DFT results

1. a 4-atom Au cluster on Mo(110), lowest form found, unreacted with the surface: r2SCAN+rVV10 (remark: this method missed its lab check; a larger cell may hold a lower, longer shape) −E_form per atom of the adsorbed cluster, relative to isolated adatoms (positive = stable) 0.08 eV, energy required to detach a single atom from the cluster onto the bare surface as an isolated adatom 0.13 eV, formation energy per atom with respect to bulk metal -0.40 eV, cluster binding energy per atom with respect to atoms in vacuum (> 0 if bound) 4.22 eV, ΔE of fission into supported clusters of size 2 and 2 0.17 eV
2. Cu_2 cluster on 1L-WSe2, lowest-energy geometry found, no chemical reaction with the support: rev-vdW-DF2 (remark: the same calculation in r2SCAN+rVV10 missed its lab check) −E_form per atom of the adsorbed cluster, relative to isolated adatoms (positive = stable) 0.64 eV, energy required to detach a single atom from the cluster onto the bare surface as an isolated adatom 1.27 eV, formation energy per atom with respect to bulk metal 1.95 eV, cluster binding energy per atom with respect to atoms in vacuum (> 0 if bound) 1.64 eV
3. Bi 6-atom cluster on dimerized Si(100)-(2×1) carrying a single H on every dimer atom, lowest-energy geometry found, no chemical reaction with the support: r2SCAN+rVV10 (remark: this method missed its lab check; rests on an intact structure that is metastable against reacting with the surface) −E_form per atom of the adsorbed cluster, relative to isolated adatoms (positive = stable) 1.82 eV, energy required to detach a single atom from the cluster onto the bare surface as an isolated adatom 2.36 eV, ΔE of fission into supported clusters of size 3 and 3 2.71 eV
4. a 2-atom Co cluster on bare GaN(10-10), lowest form found, unreacted with the surface: DFT (PBEsol) (remark: the same calculation in r2SCAN+rVV10 missed its lab check) −E_form per atom of the adsorbed cluster, relative to isolated adatoms (positive = stable) 1.04 eV, energy required to detach a single atom from the cluster onto the bare surface as an isolated adatom 2.08 eV, formation energy per atom with respect to bulk metal 1.95 eV, cluster binding energy per atom with respect to atoms in vacuum (> 0 if bound) 3.87 eV
5. a 6-atom Ru cluster on TiN(111), with a full layer of NH in the places of the next N, lowest form found, unreacted with the surface: DFT (PBEsol) (remark: the same calculation in r2SCAN+rVV10 missed its lab check; rests on an intact structure that is metastable against reacting with the surface; an idealized termination) −E_form per atom of the adsorbed cluster, relative to isolated adatoms (positive = stable) 0.57 eV, energy required to detach a single atom from the cluster onto the bare surface as an isolated adatom 1.61 eV, formation energy per atom with respect to bulk metal 2.75 eV, cluster binding energy per atom with respect to atoms in vacuum (> 0 if bound) 5.02 eV, ΔE of fission into supported clusters of size 4 and 2 3.36 eV
6. Ir_4 cluster on 1L-MoS2, lowest-energy geometry found, no chemical reaction with the support: rev-vdW-DF2 (remark: the same calculation in r2SCAN+rVV10 missed its lab check) −E_form per atom of the adsorbed cluster, relative to isolated adatoms (positive = stable) 1.27 eV, formation energy per atom with respect to bulk metal 2.99 eV, cluster binding energy per atom with respect to atoms in vacuum (> 0 if bound) 4.72 eV
7. Au cluster of 2 atoms on the hydroxylated α-Al2O3(0001) surface, with 15.3 bridging OH per nm², lowest-energy geometry found, no chemical reaction with the support: HSE06+D3(BJ)//r2SCAN+rVV10 (remark: the same calculation in r2SCAN+rVV10 missed its lab check) −E_form per atom of the adsorbed cluster, relative to isolated adatoms (positive = stable) 1.08 eV, energy required to detach a single atom from the cluster onto the bare surface as an isolated adatom 2.16 eV, cluster binding energy per atom with respect to atoms in vacuum (> 0 if bound) 1.86 eV
8. Pt2 cluster adsorbed on clean MgO(100), lowest-energy geometry found, no chemical reaction with the support: rev-vdW-DF2 (remark: the same calculation in r2SCAN+rVV10 missed its lab check) −E_form per atom of the adsorbed cluster, relative to isolated adatoms (positive = stable) 0.41 eV, energy required to detach a single atom from the cluster onto the bare surface as an isolated adatom 0.83 eV, formation energy per atom with respect to bulk metal 2.84 eV
9. Mo5 cluster adsorbed on clean RuO2(110), lowest-energy geometry found, no chemical reaction with the support: DFT (PBEsol) (remark: the same calculation in r2SCAN+rVV10 missed its lab check; includes a change of the slab's own moment; a larger cell may hold a lower, longer shape; rests on an intact structure that is metastable against reacting with the surface; the slab's magnetism may be an artefact) −E_form per atom of the adsorbed cluster, relative to isolated adatoms (positive = stable) 0.94 eV, energy required to detach a single atom from the cluster onto the bare surface as an isolated adatom 1.53 eV
10. a 3-atom Rh cluster on monolayer WS2, lowest form found, unreacted with the surface: r2SCAN+rVV10 (remark: this method missed its lab check) −E_form per atom of the adsorbed cluster, relative to isolated adatoms (positive = stable) 0.55 eV, energy required to detach a single atom from the cluster onto the bare surface as an isolated adatom 0.96 eV, formation energy per atom with respect to bulk metal 2.57 eV, cluster binding energy per atom with respect to atoms in vacuum (> 0 if bound) 3.22 eV
11. 6-atom cluster of titanium on an α-cristobalite SiO2(101) slab terminated with 4.9 single silanols nm⁻², lowest-energy geometry found, no chemical reaction with the support: HSE06+D3(BJ)//r2SCAN+rVV10 (remark: the same calculation in r2SCAN+rVV10 missed its lab check; may include a change of the surface itself; rests on an intact structure that is metastable against reacting with the surface) −E_form per atom of the adsorbed cluster, relative to isolated adatoms (positive = stable) 1.61 eV, cluster binding energy per atom with respect to atoms in vacuum (> 0 if bound) 2.62 eV, ΔE of fission into supported clusters of size 4 and 2 2.54 eV
12. Ni_5/β-Si3N4(0001) (bare surface), lowest-energy geometry found, no chemical reaction with the support: r2SCAN+rVV10 (remark: this method missed its lab check; the surface is metastable, as it has a lower form) −E_form per atom of the adsorbed cluster, relative to isolated adatoms (positive = stable) 0.04 eV, formation energy per atom with respect to bulk metal 0.35 eV, cluster binding energy per atom with respect to atoms in vacuum (> 0 if bound) 4.50 eV, ΔE of fission into supported clusters of size 3 and 2 -0.24 eV
13. a 2-atom Mo cluster on Ru(0001), lowest form found, unreacted with the surface: DFT (PBEsol) (remark: the same calculation in r2SCAN+rVV10 missed its lab check) −E_form per atom of the adsorbed cluster, relative to isolated adatoms (positive = stable) -0.08 eV, energy required to detach a single atom from the cluster onto the bare surface as an isolated adatom -0.16 eV, formation energy per atom with respect to bulk metal 1.09 eV, cluster binding energy per atom with respect to atoms in vacuum (> 0 if bound) 6.03 eV
14. 2-atom Mo cluster on bare Si0.5Ge0.5(100), with buckled dimers (p(2×2)), lowest-energy geometry found, no chemical reaction with the support: r2SCAN+rVV10 (remark: this method missed its lab check; may include a change of the surface itself; an atom lies within the surface; rests on an intact structure that is metastable against reacting with the surface) −E_form per atom of the adsorbed cluster, relative to isolated adatoms (positive = stable) 0.48 eV, energy required to detach a single atom from the cluster onto the bare surface as an isolated adatom 0.95 eV
15. a 6-atom Ni cluster on Ta(110), lowest form found, unreacted with the surface: RPBE (remark: the same calculation in r2SCAN+rVV10 missed its lab check) −E_form per atom of the adsorbed cluster, relative to isolated adatoms (positive = stable) 0.02 eV, energy required to detach a single atom from the cluster onto the bare surface as an isolated adatom -0.09 eV, formation energy per atom with respect to bulk metal -0.43 eV, cluster binding energy per atom with respect to atoms in vacuum (> 0 if bound) 4.56 eV, ΔE of fission into supported clusters of size 4 and 2 -0.06 eV, ΔE of fission into supported clusters of size 3 and 3 -0.07 eV
16. Ru_4 on clean α-MoO3(010), lowest-energy geometry found, no chemical reaction with the support: DFT (PBEsol) (remark: the same calculation in r2SCAN+rVV10 missed its lab check) −E_form per atom of the adsorbed cluster, relative to isolated adatoms (positive = stable) 0.94 eV, formation energy per atom with respect to bulk metal 2.05 eV, cluster binding energy per atom with respect to atoms in vacuum (> 0 if bound) 5.72 eV, ΔE of fission into supported clusters of size 2 and 2 0.77 eV